Computed values

Calculations on Nb1 O5 V1 (space group Cm, no. 8) (-3.6% biaxial strain parallel to (001), zero out-of-plane strain) with r²SCAN yield a computed band gap of 2.07 eV.

With optB86b-vdW, we obtain for Co1 W2 (space group Fmmm, no. 69) a computed band gap of 0.00 eV.

Calculations on zinc-blende ZnS (strained +0.75% in shear between [001] and [110]) with GGA-PBE yield a computed band gap of 2.00 eV. Experimentally, unstrained ZnS (sphalerite, F-43m) has a band gap of 3.6 eV.

Calculations on As2 Ba1 Cu1 Ru1 (space group I-4m2, no. 119) ((001) in-plane biaxial strain of +1%) with r²SCAN yield a computed band gap of 0.00 eV.

With rSCAN, we obtain for Si1 Ti1 (space group Cmmm, no. 65) a computed band gap of 0.00 eV. When Si1 Ti1 (Pnma) is measured, the band gap is 0 eV (metallic, no gap).

Calculations on wurtzite GaN (space group P63mc) (+2% biaxial strain in the (0001) plane, other dimensions held) with GW (G₀W₀@PBE) yield a computed band gap of 2.43 eV. As measured, unstrained GaN (hexagonal, P63mc) has a band gap of 3.45 eV.

Calculations on Ni4HfZrSi4 (space group Cmmm) (+1% uniaxial strain along [010]) with rSCAN yield a computed band gap of 0.00 eV.

Calculations on Ag1 Co1 Cu2 (space group P2/m, no. 10) with GGA-PBEsol yield a computed band gap of 0.00 eV.